First-principles data

formula	symmetry	system	method	remark	energy relative to the ordered Cm structure [meV per atom]
Al2SSeTe	P1	P1 ordering, 52% unlike pairs	HSE06 hybrid DFT	doubtful: it includes the strain energy of another functional's geometry	-11.88